DFT results

r²SCAN run on Ni2Te (P4/nmm), (103) surface, no spin (remark: perhaps lowered by a distortion) finished: surface energy = 0.37 J/m2
r²SCAN run on tetragonal dichromium boride, (321)-oriented surface, NM calculation finished: surface energy = 3.90 J/m2